First-principles data

Calculations on Ga3In5Se7S (#156) with r2SCAN+D3(BJ) yield a directional harmonic mean hole mass ⟨1/m_h*⟩⁻¹ of 0.323 mₑ.